Simulation summary

- extra Rh atom in amorphous phosphosilicate with eight Si per P, charge state q = 0, lowest-energy site per supercell, averaged over supercells: r²SCAN (remark: this method missed its lab check; the glass is a bond-switching model) nearest-neighbour distance from Rh 2.00 Å